First-principles data

Formula; Space group; Theory; ρ_calc [g/cm³]; avg. NN distance rNN [Å]; Unit-cell parameter a [Å]; Unit cell dimension c [Å]; Mean first-shell distance at the Se site [Å]
WAsSe4; I41/a; PBEsol; 7.414; 2.564; 6.491; 12.22; 2.560